{"compound": "W substituting for Cu at the Σ5 (310)[001] symmetric tilt grain boundary in θ-CuAl2", "system": "areal solute density 1.1 atoms/nm²", "method": "DFT (r2SCAN)", "remark": "may include another fault beside the boundary", "d_min(W-Al) [angstrom]": 2.51, "d_min(W-Cu) [angstrom]": 2.77, "dilation normal to the GB plane relative to the clean GB [angstrom]": -0.02}